First-principles data

InGaZnO4 (amorphous), In atom (neighbours O at 2.05, 2.09, 2.24 and 2.34 Å; H at 1.75 Å; nearest metal In at 3.17 Å; 1.75 Å from the defect) at an O vacancy holding two H (charge 0; as two H on metals; the missing O was bonded to 2 In and 1 Zn; nearest metals In at 2.0 Å, In at 2.4 Å, Zn at 3.2 Å, Ga at 3.3 Å and Ga at 3.6 Å) | HSE06 on r2SCAN geometries (remark: such values missed their lab check, which had only other elements; a learned potential made the glass) | ¹¹⁵In C_Q -459 MHz | EFG asymmetry parameter η 0.48